Calculated properties

We ran MACE-MPA-0 (machine-learned potential) on La3LuAg4O4 (I4mm) and found that its volume is 20 Å³ per atom.
We ran PET-OMat-S (machine-learned potential) on InAl3Sb4 (P-43m) (under an applied pressure of 2 GPa) and found that its volume is 30 Å³ per atom.
We ran PET-OMAD-S (machine-learned potential) on PbGe2Si2 (R3m) and found that its volume is 25 Å³ per atom.
When lithium strontium orthosilicate (I-42m) is calculated with DFT (r2SCAN), the volume is 11 Å³ per atom.
When HfPt8 (I4/mmm) is calculated with DFT (PBEsol), the volume is 15 Å³ per atom.
We ran hybrid DFT (HSE06) on SrCaCo4Ge4 (Cmmm) and found that its volume is 16 Å³ per atom.
When β-hafnium molybdate (C2/c) (under uniaxial strain of +1.5% in the [100] direction) is calculated with PET-OMat-S (machine-learned potential), the volume is 13 Å³ per atom.
We ran DFT (r2SCAN) on Ca3SrO4 (Cmmm) and found that its volume is 15 Å³ per atom.
We ran PET-MAD-S 1.6 (machine-learned potential) on KCa2InI6 (R3) and found that its volume is 44 Å³ per atom.
When Cd2HgS2Te (P3m1) is calculated with DFT (LDA), the volume is 27 Å³ per atom.
When CaAuAg (Imma) is calculated with DFT (r2SCAN), the volume is 22 Å³ per atom.
We ran PET-OMat-S (machine-learned potential) on Ga2AlN3 (P31m) and found that its volume is 11 Å³ per atom.